DFT results

Compound, Space group, Case, Theory, Remark, Result
Rb2HgCl2F2, I4/mmm, -, r2SCAN meta-GGA, or more, mh* along the heaviest direction 50 m0
Sc3CuAl3Ge2, P-62m, -, r²SCAN+rVV10, -, shear modulus G 69 GPa; elastic modulus 170 GPa
CaC2-type barium peroxide, -, -, r²SCAN0, -, calculated E_gap 4.74 eV
Pb6SnO8, F-43m, -, HSE06 hybrid DFT, -, calculated E_gap 3.20 eV
La4Bi3Te, I4/mmm, (100) face, r²SCAN+rVV10, -, E_surf 0.63 J m-2
ZrMnAl, Amm2, -, r2SCAN meta-GGA, -, elongation of the equilibrium morphology 1.08; Wulff shape flatness 1; Wulff-averaged surface energy 1.86 J m-2; E_f of a 5 nm nanoparticle -0.167 eV atom⁻¹; sphericity (Wulff construction) 0.97
Ti5Se4, I4/m, (110) face, r2SCAN meta-GGA, -, "Ead (intact NH3, r2SCAN) -0.99 eV"
Na2GeTeO6, R3, -, r2SCAN meta-GGA, -, formation enthalpy -1.68 eV atom⁻¹